Calculated properties

K2Au3 (space group R-3m), Na interstitial | DFT (r2SCAN) | binding energy of a single interstitial Na atom: -0.05 eV | voltage for inserting one sodium atom: -0.05 V | change in cell volume induced by one extra sodium atom: 9.9 Å³ | change in total magnetic moment of the cell on adding one Na atom: 0.00 μ_B | energy above rivals with one Na atom added: 66 meV per atom